- AlH3(N(CH3)3) adsorbed on Al/Co-terminated CoAl(110) precovered with 6.6 CO per nm², 0.91 nm² cell: rev-vdW-DF2 shortest bond from adsorbate Al to surface Co 2.37 Å, shortest bond from adsorbate Al to surface Al 2.54 Å, shortest bond from adsorbate H to surface Co 1.56 Å, shortest bond from adsorbate H to surface Al 1.95 Å, Al-N bond length within the adsorbate 2.00 Å, C-N bond length within the adsorbate 1.49 Å